First-principles data

## amorphous In-Ga-Zn oxide (In:Ga:Zn = 3:2:1), O atom (bonded to 1 In, 1 Ga and 1 Zn at 1.82 to 2.13 Å), defect-free, quenched sample 2
r²SCAN results
remark: such values missed their lab check; a learned potential made the glass
¹⁷O NMR quadrupolar coupling parameter C_Q: 5.21 MHz
EFG asymmetry parameter η: 0.31

## In2O3 in the amorphous phase, O atom (bonded to 4 In at 2.09 to 2.33 Å), non-defective cell, melt-quench realization 1
r²SCAN results
remark: such values missed their lab check; a learned potential made the glass
¹⁷O NMR quadrupolar coupling parameter C_Q: 1.21 MHz
EFG asymmetry parameter η: 0.62

## non-crystalline In–Ga–Zn oxide with [In]:[Ga]:[Zn] = 4:1:1, O atom (bonded to 3 In and 1 Zn; 2.46 Å from the defect) at interstitial H (charge +1; as a hydroxyl; nearest metals Ga at 2.4 Å, In at 2.6 Å, In at 2.6 Å, In at 2.9 Å and Ga at 3.2 Å)
r²SCAN results
remark: such values missed their lab check; a learned potential made the glass
¹⁷O NMR quadrupolar coupling parameter C_Q: 1.94 MHz
EFG asymmetry parameter η: 0.55

## InGaZnO4 in the amorphous phase, O atom (bonded to 3 In; 2.90 Å from the defect) at interstitial H (charge +1; as a hydroxyl; nearest metals In at 2.4 Å, In at 2.6 Å, Ga at 2.9 Å, In at 3.0 Å and Ga at 3.1 Å)
LAK on r²SCAN geometries results
remark: such values missed their lab check; a learned potential made the glass
¹⁷O NMR quadrupolar coupling parameter C_Q: 4.62 MHz

## non-crystalline In–Ga–Zn oxide with [In]:[Ga]:[Zn] = 2:1:2, O atom (bonded to 1 In, 1 Ga and 2 Zn; 2.56 Å from the defect) at an O vacancy (charge +2; the missing O was bonded to 2 In, 1 Ga and 1 Zn; nearest metals Ga at 2.1 Å, Zn at 2.4 Å, In at 2.4 Å, In at 2.6 Å and Ga at 3.2 Å)
r²SCAN results
remark: such values missed their lab check; a learned potential made the glass
¹⁷O NMR quadrupolar coupling parameter C_Q: 1.45 MHz
EFG asymmetry parameter η: 0.78

## non-crystalline In–Ga–Zn oxide with [In]:[Ga]:[Zn] = 2:2:1, O atom (bonded to 1 In and 2 Ga; 2.77 Å from the defect) at interstitial H (charge -1; as H on metal; nearest metals In at 1.9 Å, In at 1.9 Å, Zn at 3.0 Å, Ga at 3.3 Å and In at 3.4 Å)
HSE06 on r²SCAN geometries results
remark: such values missed their lab check; a learned potential made the glass; usually not the lowest form at this charge
¹⁷O NMR quadrupolar coupling parameter C_Q: 5.40 MHz

## non-crystalline In–Ga–Zn oxide with [In]:[Ga]:[Zn] = 3:1:2, O atom (bonded to 1 In and 3 Zn at 1.89 to 2.15 Å), non-defective cell, melt-quench realization 1
r²SCAN with semicore states results
remark: such values missed their lab check; a learned potential made the glass
¹⁷O NMR quadrupolar coupling parameter C_Q: 0.44 MHz

## amorphous In-Ga mixed oxide with a molar In-to-Ga ratio of 1:1, O atom (bonded to 1 In and 3 Ga; 3.21 Å from the defect) at an O vacancy holding one H (charge +1; as H on metal; the missing O was bonded to 1 In and 2 Ga; nearest metals Ga at 1.8 Å, Ga at 2.2 Å, In at 2.5 Å, Ga at 2.8 Å and In at 3.6 Å)
LAK on r²SCAN geometries results
remark: such values missed their lab check; a learned potential made the glass
¹⁷O NMR quadrupolar coupling parameter C_Q: -2.85 MHz

## non-crystalline In–Ga–Zn oxide with [In]:[Ga]:[Zn] = 2:1:1, O atom (bonded to 3 In at 2.06 to 2.20 Å), non-defective cell, melt-quench realization 5
LAK on r²SCAN geometries results
remark: such values missed their lab check; a learned potential made the glass
¹⁷O NMR quadrupolar coupling parameter C_Q: 3.52 MHz

## non-crystalline In–Ga–Zn oxide with [In]:[Ga]:[Zn] = 5:1:6, O atom (bonded to 3 In and 1 Zn; to 4 In and 1 Zn without the defect; 1.99 Å from the defect) at an O vacancy (charge +2; the missing O was bonded to 4 In; nearest metals In at 1.7 Å, In at 2.1 Å, In at 2.3 Å, In at 2.5 Å and Zn at 3.2 Å)
r²SCAN results
remark: such values missed their lab check; a learned potential made the glass; includes a lasting rearrangement of the glass
¹⁷O NMR quadrupolar coupling parameter C_Q: 1.81 MHz
EFG asymmetry parameter η: 0.49

## non-crystalline In–Ga–Zn oxide with [In]:[Ga]:[Zn] = 1:4:1, O atom (bonded to 2 Ga and 1 Zn; 2.13 Å from the defect) at interstitial H (charge +1; as a hydroxyl; nearest metals Ga at 2.3 Å, Zn at 2.5 Å, Ga at 2.5 Å, Ga at 2.5 Å and Zn at 2.8 Å)
HSE06 on r²SCAN geometries results
remark: such values missed their lab check; a learned potential made the glass
¹⁷O NMR quadrupolar coupling parameter C_Q: 4.83 MHz

## non-crystalline In–Ga–Zn oxide with [In]:[Ga]:[Zn] = 4:2:3, O atom (bonded to 1 In and 1 Ga at 1.78 to 2.05 Å), non-defective cell, melt-quench realization 4
r²SCAN with semicore states results
remark: such values missed their lab check; a learned potential made the glass
¹⁷O NMR quadrupolar coupling parameter C_Q: 4.89 MHz

## amorphous In-Zn mixed oxide with a molar In-to-Zn ratio of 5:1, O atom (bonded to 3 In and 1 Zn; to 2 In and 1 Zn without the defect; 3.54 Å from the defect) at an O vacancy (charge +2; the missing O was bonded to 4 In; nearest metals In at 2.3 Å, In at 2.5 Å, In at 2.6 Å, In at 2.7 Å and Zn at 3.2 Å)
HSE06 on r²SCAN geometries results
remark: such values missed their lab check; a learned potential made the glass
¹⁷O NMR quadrupolar coupling parameter C_Q: 4.16 MHz

## amorphous Ga-Zn mixed oxide with a molar Ga-to-Zn ratio of 1:2, O atom (bonded to 1 Ga and 3 Zn; 3.60 Å from the defect) at an O vacancy holding one H (charge +1; as H on metal; the missing O was bonded to 4 Zn; nearest metals Zn at 1.8 Å, Zn at 2.0 Å, Zn at 2.5 Å, Zn at 3.0 Å and Ga at 3.0 Å)
r²SCAN results
remark: such values missed their lab check; a learned potential made the glass
¹⁷O NMR quadrupolar coupling parameter C_Q: -1.90 MHz
EFG asymmetry parameter η: 0.78

## amorphous In-Ga-Zn oxide (In:Ga:Zn = 1:1:4), O atom (bonded to 1 In and 3 Zn; 2.76 Å from the defect) at interstitial H (charge -1; as H on metal; nearest metals Zn at 1.6 Å, Zn at 1.8 Å, In at 2.9 Å, Zn at 3.0 Å and In at 3.3 Å)
LAK on r²SCAN geometries results
remark: such values missed their lab check; a learned potential made the glass; usually not the lowest form at this charge
¹⁷O NMR quadrupolar coupling parameter C_Q: -2.21 MHz

## amorphous In-Ga oxide (In:Ga = 1:5), O atom (bonded to 1 In and 2 Ga; 1.68 Å from the defect) at an O vacancy (charge +2; the missing O was bonded to 1 In and 3 Ga; nearest metals In at 2.0 Å, Ga at 2.2 Å, Ga at 2.4 Å, Ga at 2.8 Å and Ga at 3.3 Å)
HSE06 on r²SCAN geometries results
remark: such values missed their lab check; a learned potential made the glass; includes a lasting rearrangement of the glass
¹⁷O NMR quadrupolar coupling parameter C_Q: 6.41 MHz

## amorphous Ga-Zn mixed oxide with a molar Ga-to-Zn ratio of 5:1, O atom (bonded to 3 Ga; 3.73 Å from the defect) at interstitial H (charge +1; as a hydroxyl; nearest metals Ga at 2.5 Å, Ga at 2.5 Å, Zn at 2.5 Å, Zn at 2.5 Å and Ga at 2.6 Å)
HSE06 on r²SCAN geometries results
remark: such values missed their lab check; a learned potential made the glass; includes a lasting rearrangement of the glass
¹⁷O NMR quadrupolar coupling parameter C_Q: 5.40 MHz

## non-crystalline In–Ga–Zn oxide with [In]:[Ga]:[Zn] = 1:3:6, O atom (bonded to 2 Ga and 1 Zn; 2.73 Å from the defect) at an O vacancy holding one H (charge +1; as H on metal; the missing O was bonded to 2 Ga and 2 Zn; nearest metals Ga at 1.8 Å, Ga at 2.3 Å, Zn at 2.3 Å, Zn at 2.5 Å and Zn at 3.2 Å)
HSE06 on r²SCAN geometries results
remark: such values missed their lab check; a learned potential made the glass
¹⁷O NMR quadrupolar coupling parameter C_Q: 4.84 MHz

## non-crystalline In–Ga–Zn oxide with [In]:[Ga]:[Zn] = 1:3:2, O atom (bonded to 1 In, 1 Ga and 2 Zn at 2.01 to 2.21 Å), non-defective cell, melt-quench realization 4
r²SCAN results
remark: such values missed their lab check; a learned potential made the glass
¹⁷O NMR quadrupolar coupling parameter C_Q: -2.42 MHz
EFG asymmetry parameter η: 0.70

## non-crystalline In–Ga–Zn oxide with [In]:[Ga]:[Zn] = 1:2:1, O atom (bonded to 4 Zn; 2.70 Å from the defect) at interstitial H (charge -1; as a hydroxyl; nearest metals Zn at 2.4 Å, Ga at 2.5 Å, Zn at 2.6 Å, Ga at 2.7 Å and Zn at 2.7 Å)
HSE06 on r²SCAN geometries results
remark: such values missed their lab check; a learned potential made the glass; it may ionize in a larger cell; metals trap two of the electrons, and in HSE06 such forms are almost never as stable as charge +1; the sign means little, as η is near 1
¹⁷O NMR quadrupolar coupling parameter C_Q: 1.70 MHz

## amorphous In-Ga-Zn oxide (In:Ga:Zn = 10:1:1), O atom (bonded to 4 In; 3.57 Å from the defect) at an O vacancy (charge +2; the missing O was bonded to 4 In; nearest metals In at 2.3 Å, In at 2.4 Å, In at 2.4 Å, In at 2.8 Å and In at 3.4 Å)
HSE06 on r²SCAN geometries results
remark: such values missed their lab check; a learned potential made the glass
¹⁷O NMR quadrupolar coupling parameter C_Q: 1.98 MHz

## non-crystalline In–Ga–Zn oxide with [In]:[Ga]:[Zn] = 1:1:2, O atom (bonded to 1 In, 1 Ga and 1 Zn at 1.82 to 2.05 Å), non-defective cell, melt-quench realization 6
r²SCAN with semicore states results
remark: such values missed their lab check; a learned potential made the glass; the sign means little, as η is near 1
¹⁷O NMR quadrupolar coupling parameter C_Q: 4.83 MHz

## Ga2O3 in the amorphous phase, O atom (bonded to 3 Ga; 3.79 Å from the defect) (the lower in coupling of 2 such) at interstitial H (charge -1; as H on metal; nearest metals Ga at 1.6 Å, Ga at 2.0 Å, Ga at 2.7 Å, Ga at 2.8 Å and Ga at 3.2 Å)
HSE06 on r²SCAN geometries results
remark: such values missed their lab check; a learned potential made the glass; usually not the lowest form at this charge
¹⁷O NMR quadrupolar coupling parameter C_Q: 5.46 MHz

## non-crystalline In–Ga–Zn oxide with [In]:[Ga]:[Zn] = 2:1:3, O atom (bonded to 1 Ga and 3 Zn; 2.89 Å from the defect) at an O vacancy holding one H (charge +1; as H on metal; the missing O was bonded to 1 In and 2 Zn; nearest metals Zn at 2.0 Å, Zn at 2.2 Å, In at 2.5 Å, Zn at 3.0 Å and In at 3.1 Å)
LAK on r²SCAN geometries results
remark: such values missed their lab check; a learned potential made the glass
¹⁷O NMR quadrupolar coupling parameter C_Q: -3.32 MHz

## non-crystalline In–Ga–Zn oxide with [In]:[Ga]:[Zn] = 3:1:1, O atom (bonded to 3 In at 2.05 to 2.11 Å), non-defective cell, melt-quench realization 1
r²SCAN with semicore states results
remark: such values missed their lab check; a learned potential made the glass
¹⁷O NMR quadrupolar coupling parameter C_Q: 6.07 MHz